Calculated properties

tetragonal IrV, (110) surface plane, t_film = 9.6 Å | vdW-DF-cx (remark: doubtful: it includes the strain energy of another functional's geometry) | surface energy: 3.68 J m⁻²
tetragonal ordered Ba0.5Sr0.5O in No. 123, (110) surface plane, t_film = 10.7 Å | PBE (remark: doubtful: it includes the strain energy of another functional's geometry) | surface energy: 0.30 J m⁻²
Sc2SnO5 in Cmcm, (001) surface, 10.4 Å film | PET-MAD-S 1.6 (machine-learned potential) | surface energy: 1.52 J m⁻²
rutile chromium dioxide in No. 136, (001) surface plane, t_film = 7.3 Å | WC (remark: doubtful: it includes the strain energy of another functional's geometry) | surface energy: 1.90 J m⁻²
monoclinic HfO2 in P21/c, (001) surface, 10.3 Å film | PBE (remark: doubtful: it includes the strain energy of another functional's geometry) | surface energy: 1.54 J m⁻²
rhombohedral caesium oxide in No. 166, (11-20) surface plane, t_film = 10.7 Å | SevenNet-l3i5 (machine-learned potential) | surface energy: 0.23 J m⁻²
orthorhombic Cl1 F1 O1 Pb2 in No. 67, (110) surface plane, t_film = 8.0 Å | PBEsol (remark: doubtful: it includes the strain energy of another functional's geometry) | surface energy: 0.40 J m⁻²
rhombohedral Br1 Cs4 P1 in No. 166, (11-20) surface plane, t_film = 12.5 Å | PET-OMat-S (machine-learned potential) | surface energy: 0.08 J m⁻²